First-principles data

Compound & Symmetry & Case & Functional & Ionisation energy [eV] \\
\hline
LiZnCl3 & - & two-dimensional (2D) nanosheet & r2SCAN+rVV10 & 8.2 \\
Bi2Te2Se & P21/m & (100) surface, 12.3 Å film & optB86b-vdW & 5.1 \\
monoclinic AgPb2ClBr4 & C2/m & (100) surface plane, 5.9 Å film & r²SCAN & 6.1 \\
orthorhombic HgGeSe & Pmn21 & (100) surface plane, 7.8 Å film & HISS & 4.9 \\